Calculated properties

| compound | space group | case | method | result |
|---|---|---|---|---|
| ZnBeTe2 | I-42d | (102) surface | r²SCAN+rVV10 | surface energy γ 0.50 J/m^2 |
| Ba2WO5 | P1 | - | an optimally tuned hybrid (PBE-based, with a spin-orbit correction) | theoretical difference between the minimum direct gap and the fundamental gap with the optimally tuned hybrid functional 0.14 eV |